Ba3Cr2O8 in R-3m, +1.5% biaxial strain in the (10-10) plane; SevenNet-0 (machine-learned potential); strain energy: 1.573 meV per atom; half-trace of the in-plane stress tensor (compression negative): 0.925 GPa
A15 Mo3Al, -2% strain applied along the [111] axis; MACE-MPA-0 (machine-learned potential); strain energy: 4.590 meV per atom; uniaxial stress σ (positive in tension): -4.908 GPa
InScZnO4 in R3m, under biaxial strain of -1% in the (0001) plane; PET-OMAD-S (machine-learned potential); strain energy: 2.693 meV per atom; half-trace of the in-plane stress tensor (compression negative): -3.487 GPa
Ba2MgSeO6 in Fm-3m, under biaxial strain of +2.4% in the (001) plane; MACE-MPA-0 (machine-learned potential); strain energy: 7.141 meV per atom; half-trace of the in-plane stress tensor (compression negative): 3.465 GPa
BaSrAl4S8 in C222, under biaxial strain of -1% in the (100) plane; SG4; strain energy: 1.202 meV per atom; half-trace of the in-plane stress tensor (compression negative): -0.758 GPa
La2Pt2CuAuZn4 in P-4m2, +0.75% strain applied along the [110] axis; PET-OMAD-S (machine-learned potential); strain energy: 0.130 meV per atom; uniaxial stress σ (positive in tension): 0.283 GPa
AuCd-type NbPt, under +3% shear between [001] and [100]; SevenNet-0 (machine-learned potential); strain energy: 1.806 meV per atom; shear stress: 1.146 GPa
CdZnS2 in P-4m2, +1.6% biaxial strain in the (110) plane, other dimensions held; DFT-PBEsol; strain energy: 4.503 meV per atom; half-trace of the in-plane stress tensor (compression negative): 2.253 GPa
Fe4PtNi in P6/mmm, under biaxial strain of +2% in the (0001) plane; EAM (force field); strain energy: 11.59 meV per atom; half-trace of the in-plane stress tensor (compression negative): 7.622 GPa
Mn4Ni5 in I4/mmm, +3% biaxial (001) strain at constant perpendicular cell length; CHGNet 0.3.0 (machine-learned potential) (remark: not the ground state); strain energy: 12.64 meV per atom; half-trace of the in-plane stress tensor (compression negative): 5.680 GPa
Ta3N5 in Cmcm, +4.5% shear strain between [001] and [010]; PET-OMat-S+D3(BJ) (machine-learned potential); strain energy: 9.659 meV per atom; shear stress: 5.435 GPa